Calculations on Ba₂SiO₄ (dibarium silicate) (#11) (under biaxial strain of -2.4% in the (100) plane) with LDA (remark: doubtful) yield a directionally averaged hole effective mass (harmonic mean) of 4.872 m_e.

Calculations on Ge₂S₇Sc₂ (#12) with r2SCAN yield a directionally averaged hole effective mass (harmonic mean) of 0.624 m_e.

With WC, we obtain for BaCuLuTe₃ (#63) a directionally averaged hole effective mass (harmonic mean) of 0.292 m_e.

Calculations on Mg₃Pb₂S₄Se₂Zn (#1) (lattice parameters set to Mg₃ZnCd₂S₄Se₂ values) with r2SCAN (remark: doubtful: this method may have relaxed the cell to another structure than the given one) yield a directionally averaged hole effective mass (harmonic mean) of 1.393 m_e.

Calculations on CS₁₄ (#166) (P = 3 GPa) with mBEEF yield a directionally averaged hole effective mass (harmonic mean) of 2.719 m_e.

Calculations on Ga₇N₂P₅ (#119) with PBEsol yield a directionally averaged hole effective mass (harmonic mean) of 0.170 m_e.

Calculations on AsGdMgO (#129) with PBEsol (remark: doubtful) yield a directionally averaged hole effective mass (harmonic mean) of 0.467 m_e.

With PBEsol, we obtain for MgO₆Si₂Zn (#156) (lattice parameters set to CdZnSi₂O₆ values) a directionally averaged hole effective mass (harmonic mean) of 1.360 m_e and a median optical transition energy of 8.554 eV.

With PBEsol, we obtain for Bi₂O₇Sr₂ (#12) (remark: doubtful) a directionally averaged hole effective mass (harmonic mean) of 2.542 m_e.

With PBEsol, we obtain for Ag₂SSe₂Si (#36) a directionally averaged hole effective mass (harmonic mean) of 0.766 m_e.

With PBEsol, we obtain for beta-dimagnesium silicate (under biaxial strain of +2.4% in the (001) plane) (remark: doubtful) a directionally averaged hole effective mass (harmonic mean) of 2.208 m_e.

Calculations on HfO₅SeZr (#6) with MVS (remark: doubtful) yield a directionally averaged hole effective mass (harmonic mean) of 0.695 m_e.

Calculations on Sr2CaHf3O9 (Pm) with vdW-DF3-opt2 (remark: doubtful) yield a directionally averaged hole effective mass (harmonic mean) of 2.696 m_e.

Calculations on CaInAsS (R3m) with PBEsol (remark: doubtful) yield a directionally averaged hole effective mass (harmonic mean) of 0.202 m_e.

Calculations on Cd₃PbSeTe₃ (#25) (under biaxial strain of -0.5% in the (001) plane) with PBEsol (remark: doubtful: two programs disagree under PBEsol) yield a directionally averaged hole effective mass (harmonic mean) of 0.897 m_e.

With r2SCAN, we obtain for Bi₂CaO₆Sn (#146) (remark: doubtful) a directionally averaged hole effective mass (harmonic mean) of 8.397 m_e.